bare TiN(100) surface, reaction CCTBA → Co2(CO)5(C6H10)* + CO* (CCTBA = dicobalt hexacarbonyl tert-butylacetylene) at a full inhibitor layer of butanethiol (bound by BuSH → C4H9S* + ½ H2; 5.6 per nm²), surface cell area 1.78 nm² | optB88-vdW//r2SCAN+rVV10 (remark: not checked against measurements; from a constrained structure, not a true saddle; the reference layer relaxed to a lower form) | E_TS relative to the separated reactants 5.85 eV | shift of the transition-state energy by the inhibitor, inhibited less uninhibited surface, each at its best site 7.61 eV
methylated amorphous SiO2 with 2.8 Si-CH3/nm² and 1.4 OH/nm² (model of SiOCH), reaction O-H* + CoCp(CO)2 → O-Co(CO)2* + CpH (CoCp(CO)2 = dicarbonyl(cyclopentadienyl)cobalt) at a full inhibitor layer of acetic acid (bound by AcOH + OH* → C2H3O2* + H2O; 0.7 per nm²), surface cell area 1.45 nm² | optB88-vdW//r2SCAN+rVV10 (remark: not checked against measurements; one patch of a glass that a learned potential made; the slab may have a lower form) | E_TS relative to the separated reactants 1.57 eV | activation energy E_a referenced to the adsorbed state 2.50 eV | shift of the transition-state energy by the inhibitor, inhibited less uninhibited surface, each at its best site 0.77 eV | adsorbed-product state energy with respect to the isolated reactants 0.79 eV | overall reaction energy, separated reactants to separated products 1.77 eV
amorphous HfO2 surface bearing 6.7 OH groups per nm², reaction HfCl4 → HfCl3* + Cl* at a full inhibitor layer of pinacolborane (bound by HBpin + H* → BC6H12O2* + H2; 3.3 per nm²), less one molecule per cell,, surface cell area 1.19 nm² | rev-vdW-DF2//r2SCAN+rVV10 (remark: not checked against measurements; one patch of a glass that a learned potential made; the top may be a constrained point on the way into the layer) | E_TS relative to the separated reactants -0.30 eV | shift of the transition-state energy by the inhibitor, inhibited less uninhibited surface, each at its best site 1.46 eV
Ru(0001) (clean surface), reaction Ir(acac)3 → Ir(acac)2* + acac* (Ir(acac)3 = tris(acetylacetonato)iridium), surface cell area 1.57 nm² | RPBE//r2SCAN+rVV10 (remark: r2SCAN+rVV10 missed its lab check on barriers) | E_TS relative to the separated reactants 2.51 eV
W(110) (clean surface), reaction Hf(NMe2)4 → Hf(NMe2)3* + NMe2* (Hf(NMe2)4 = tetrakis(dimethylamido)hafnium) at a full inhibitor layer of diethyl disulfide (bound by Et2S2 → 2 C2H5S*; 2.7 per nm²), less one molecule per cell,, surface cell area 1.48 nm² | optB88-vdW//r2SCAN+rVV10 (remark: not checked against measurements; an unconfirmed saddle; the inhibitors move aside, over an unknown barrier; the reference layer relaxed to a lower form) | E_TS relative to the separated reactants -0.41 eV | activation energy E_a referenced to the adsorbed state 0.73 eV | shift of the transition-state energy by the inhibitor, inhibited less uninhibited surface, each at its best site 2.56 eV
amorphous Si3N4 with 4.3 NH2 and 4.3 NH per 100 Å² of surface, reaction N-[C6H12BO2]* + HfCl4 → N-HfCl3* + [C6H12BO2]Cl at a full inhibitor layer of pinacolborane (bound by HBpin + H* → BC6H12O2* + H2; 1.7 per nm²), less one molecule per cell,, surface cell area 1.16 nm² | HSE06-D3(BJ)//r2SCAN+rVV10 (remark: not checked against measurements; its edge-sharing tetrahedra may be unusually reactive; one patch of a glass that a learned potential made; the slab has a lower form) | E_TS relative to the separated reactants 0.06 eV | activation energy E_a referenced to the adsorbed state 2.37 eV | adsorbed-product state energy with respect to the isolated reactants -0.74 eV | overall reaction energy, separated reactants to separated products 0.05 eV
Cu(111) (clean surface), reaction Ru(dmpd)2 → C14H21Ru* + H* (by C-H scission; Ru(dmpd)2 = bis(2,4-dimethylpentadienyl)ruthenium) at a full inhibitor layer of aniline (bound by aniline → C6H6N* + ½ H2; 5.4 per nm²), less one molecule per cell,, surface cell area 1.48 nm² | rev-vdW-DF2//r2SCAN+rVV10 (remark: not checked against measurements) | E_TS relative to the separated reactants 2.98 eV | activation energy E_a referenced to the adsorbed state 3.50 eV | shift of the transition-state energy by the inhibitor, inhibited less uninhibited surface, each at its best site 2.56 eV
bare Pnma-NiSi(010) (b < a, c), reaction Ru(EtCp)2 → Ru(EtCp)* + EtCp* (Ru(EtCp)2 = bis(ethylcyclopentadienyl)ruthenium) at a full inhibitor layer of (dimethylamino)trimethylsilane (bound by SiMe3(NMe2) → SiC5H14N* + ½ H2; 0.9 per nm²), surface cell area 1.13 nm² | r2SCAN+rVV10 (remark: not checked against measurements; from a constrained structure, not a true saddle; the slab has a lower form) | E_TS relative to the separated reactants 0.68 eV | activation energy E_a referenced to the adsorbed state 1.85 eV | shift of the transition-state energy by the inhibitor, inhibited less uninhibited surface, each at its best site 2.56 eV
model of the native oxide film on cobalt, wurtzite CoO(0001) with bridging OH at a surface density of 5.7 nm⁻², reaction O-[C6H11]* + Hf(NMe2)4 → O-Hf(NMe2)3* + [C6H11]NMe2* (Hf(NMe2)4 = tetrakis(dimethylamido)hafnium) at a full inhibitor layer of 3-hexyne (bound by hexyne + H* → C6H11*; 2.8 per nm²), surface cell area 1.40 nm² | r2SCAN+rVV10 (remark: not checked against measurements; from a constrained structure, not a true saddle; other bonds change too) | E_TS relative to the separated reactants 3.09 eV | activation energy E_a referenced to the adsorbed state 3.70 eV
hydroxyl-covered wurtzite ZnO(0001) (bridging OH coverage 5.6 nm⁻²), reaction SiMe3(NMe2) → SiMe3* + NMe2* (SiMe3(NMe2) = (dimethylamino)trimethylsilane), surface cell area 1.08 nm² | optB88-vdW//r2SCAN+rVV10 (remark: r2SCAN+rVV10 missed its lab check on barriers; a lower path may exist; an unconfirmed saddle; the polar slab has an unscreened field; the saddle may be that of another motion) | E_TS relative to the separated reactants -0.30 eV